We ran HSE12 on Sc₂ZnAl in #123 and found that its lowest optical phonon frequency at Γ (imaginary shown as negative) is 155.8 cm⁻¹. When CdTi₂C in #166 is calculated with PET-OMat-S (machine-learned potential), the lowest optical phonon frequency at Γ (imaginary shown as negative) is 86.90 cm⁻¹. We ran MACE-MPA-0 (machine-learned potential) on CsSrP in #129 and found that its lowest optical phonon frequency at Γ (imaginary shown as negative) is 49.39 cm⁻¹. We ran PET-OMat-S (machine-learned potential) on MnOsSi₂ in #4 and found that its lowest optical phonon frequency at Γ (imaginary shown as negative) is 125.0 cm⁻¹.